DFT results

Within r2SCAN meta-GGA, monoclinic Al3InS6 (No. 8) (under biaxial strain of +3% in the (001) plane, other dimensions fixed) is found to have an ε(0) of 6.5.
Within DFT (PBEsol), SbAsN6 (R3) (+0.5% uniaxial strain along [11-20]) (remark: doubtful) is found to have an ε(0) of 15.8.
Within DFT (PBEsol), cubic MgBe3Se4 (No. 215) is found to have an ε(0) of 8.2.
Within r2SCAN meta-GGA, monoclinic CsLiMgO2 (No. 12) is found to have an ε(0) of 10.7.
monoclinic CsRb3Pd2Te4 (No. 5) was studied in DFT (PBEsol) (remark: doubtful), where its ε(0) equals 11.1.
Within DFT (PBEsol), Zr2Pt2GeSn (R3m) (remark: doubtful) is found to have an ε(0) of 21.0.
Within r2SCAN+D3(BJ), cubic Rb2CaMgF6 (No. 225) is found to have an ε(0) of 6.7.
Within DFT (PBEsol), orthorhombic Al3P2As (No. 44) is found to have an ε(0) of 10.9.
rhombohedral RbMgN3O6 (No. 146) was studied in r2SCAN meta-GGA, where its ε(0) equals 6.7.
Within DFT (PBEsol), CsKMg2As2 (P4mm) (remark: doubtful) is found to have an ε(0) of 12.2.
rock-salt SrO was studied in DFT-LDA, where its ε(0) equals 18.0. When SrO (Fm-3m) is measured, the static permittivity is 13.3 (273 K, at 2 MHz).
orthorhombic AgGeNO (No. 26) was studied in DFT (PBEsol), where its ε(0) equals 9.0.